formula & space group & method & result \\
\hline
Ga3 Mg3 Pd2 Ru1 & P-62m & DFT (r2SCAN) & bulk modulus B 105 GPa \\
O8 Pa1 Sc1 V2 & I-4 & DFT (r2SCAN) & E_hull 64 meV per atom; cohesive energy per atom 6.74 eV atom⁻¹; ρ 6.25 g/cm^3; SOC-corrected formation energy -3.214 eV atom⁻¹ \\
As1 Be2 P3 Si2 & C2 & DFT (r2SCAN) & me* (DOS) 0.41 m0; effective density of states for electrons at T = 300 K 6.7e+18 cm⁻³; energy difference between the first and second conduction bands 0.23 eV; hole mass 0.41 m0; hole DOS mass mdh 1.3 m0; valence band effective density of states Nv at 300 K 3.6e+19 cm⁻³ \\
Ge2 Pd1 Te4 & R-3m & r2SCAN+rVV10 & bulk modulus B 37 GPa \\